Simulation summary

[r²SCAN+rVV10] Ba6GaBr5 (space group C2/m): shortest Ba–Ga distance = 3.22 Å, shortest Ba–Br distance = 3.34 Å
[r2SCAN] Nb6WPt (space group I4/mmm): NN Nb–Nb separation = 2.81 Å, shortest Nb–Pt distance = 2.82 Å, shortest Nb–W distance = 2.82 Å
[r2SCAN] SrCaIn4O8 (space group R3m): shortest In–O distance = 2.12 Å, shortest Ca–O distance = 2.27 Å, shortest Sr–O distance = 2.29 Å
[r²SCAN+U] CsFePO4·6H2O (space group P1): shortest H–O distance = 0.99 Å, shortest P–O distance = 1.55 Å, shortest Fe–O distance = 2.12 Å, shortest Cs–O distance = 3.22 Å